Computed values

Ta<sub>3</sub>C<sub>2</sub>N [P6<sub>3</sub>/mmc, no. 194] was studied in DFT (r2SCAN), where its V/N equals 11.0 Å³ per atom.
Pb<sub>4</sub>Hf<sub>3</sub>TiO<sub>12</sub> [Pc, no. 7] was studied in DFT (r2SCAN), where its clamped-ion permittivity ε<sub>∞</sub> computed with the r2SCAN functional equals 5.59.
WO3 [P6] was studied in r2SCAN+U, where its bulk modulus K equals 49 GPa. Experiment gives WO3 (P21/c) a bulk modulus of 27 GPa.
Within DFT (r2SCAN), NaLiB<sub>2</sub>C<sub>2</sub> [Pbam, no. 55] is found to have a density of 2.38 g cm⁻³, an energy relative to competing phases of 111 meV/atom, a cohesive energy per atom of 5.23 eV/atom and a density of states at the Fermi level of 0.08 per eV per atom.
Within strained cells' levels (r2SCAN, without spin-orbit coupling), α-GeTe [R3m, no. 160] (temperature: 300, bands: hse06, carriers: electrons, doping: 19) is found to have an electron deformation potential of 2.5 eV.
Within DFT (r2SCAN), Nb4C3O2 [C2/m] is found to have an E<sub>f</sub> of -1.29 eV/atom.
Fe2GeS4 [Pnma] was studied in r2SCAN with the gap of HSE06, with independent particles, where its optical constant k of the film at 193 nm equals 1.37 and its film n at 193 nm equals 2.66.
RuRhAl<sub>2</sub> [Fm-3m, no. 225] was studied in DFT (PBEsol), where its bulk modulus K equals 219 GPa.